Q: What does r2SCAN meta-GGA give for KLiMgTe2 (P3m1)?
A: The mean electron mass is 0.23 m_e.

Task: estimate the r²SCAN+D3(BJ) result for SrAgPO4 (I-4) (keeping the CaAgPO4 lattice).
Answer: lowest optical phonon at the zone centre (negative if imaginary) -92.53 cm⁻¹, mean electronic relative permittivity 2.699, long-wavelength refractive index (mean over directions) 1.643 and birefringence (extraordinary less ordinary index) -0.020

Task: estimate the PET-OMAD-S (machine-learned potential) result for CaMg2NAs (P4/mmm).
Answer: lowest optical phonon at the zone centre (negative if imaginary) -87.26 cm⁻¹

Task: estimate the HSE06 hybrid DFT result for Ru2NiAl3 (P4/mmm).
Answer: volume 12.8 Å³/atom

Task: estimate the r2SCAN meta-GGA result for Cs3RbAu2P2 (Pm) (-3% biaxial strain in the (001) plane).
Answer: lattice constant a 6.301 Å, lattice constant b 6.447 Å, lattice constant c 6.996 Å, density 5.802 g/cm³, mean distance to the nearest neighbour 3.006 Å and shortest distance from P to its first shell of neighbours 2.402 Å

Q: What does r2SCAN meta-GGA give for Sr4TeSI2 (P2/m)?
A: The density of states within about 0.2 eV of the Fermi level is 0.459 states/eV per atom.

Task: estimate the HSE06 hybrid DFT result for RaSrSTe (R3m).
Answer: calculated band gap 2.51 eV

Task: estimate the HSE06+BSE result for Ca2SeTe (R3m).
Answer: binding energy of the lowest direct exciton 0.592 eV and refractive index at 589 nm with excitons 2.422

Task: estimate the DFT-LDA result for Pb2Zn3STe4 (R3m).
Answer: volume 30.6 Å³/atom

Task: estimate the vdW-DF-C09 result for Ir4Ga3Al (P4/mmm).
Answer: calculated band gap 0.00 eV

Task: estimate the GGA-PBEsol result for columbite-type tin dioxide (+1.6% biaxial strain parallel to (001)).
Answer: energy relative to the unstrained cell 5.567 meV/atom and mean in-plane stress, positive in tension 4.557 GPa

Task: estimate the HSE06 hybrid DFT result for SrPb5Te6 (C2/m).
Answer: lowest optical phonon at the zone centre (negative if imaginary) 25.74 cm⁻¹